Calculations on Ta2Nb3C5 (Immm) (-0.75% uniaxial strain along [100]) with GGA-PBEsol yield a density of states N(E) averaged over approximately E_F ± 0.2 eV of 0.329 states/eV per atom, a ΔE vs. the undeformed cell of 1.071 meV/atom and a uniaxial normal stress (compression negative) of -3.973 GPa.
Calculations on Zn₂PdAl (F4̄3m, No. 216) with GGA-PBEsol yield a density of states N(E) averaged over approximately E_F ± 0.2 eV of 0.199 states/eV per atom, an average band velocity magnitude at E_F of 12.87 10⁵ m/s, an orientationally averaged unscreened plasma frequency of 7.787 eV and an orientationally averaged ρλ figure of merit of 10.22 10⁻¹⁶ Ω m².